DFT results

1. zinc-blende GaAs (F-43m), Ga on As's site next to a vacancy of As, charge 0, spin 1/2, about C1 symmetry, nucleus: As with 4 Ga at 2.45 to 2.50 Å, 4.12 Å from the atom with the most spin: HSE06 eQV_zz/h at the ⁷⁵As nucleus 19.7 MHz, asymmetry parameter of the electric-field-gradient (EFG) tensor 0.78, spin-up minus spin-down electron count in the atom's Voronoi cell 0.063 electrons, atomic s spin population ρ_s (PAW sphere) 0.003 electrons, atomic p spin population ρ_p (PAW sphere) 0.033 electrons, d contribution to the site's PAW-sphere spin magnetisation 0.001 electrons